DFT results

1. Ba2NbN3 in No. 64: r2SCAN + spin-orbit coupling valence-band spin-splitting energy 0.00 meV, α (VB spin splitting) 0.00 eV Å, conduction-band spin splitting 0.00 meV, spin-splitting parameter α of the conduction band 0.00 eV Å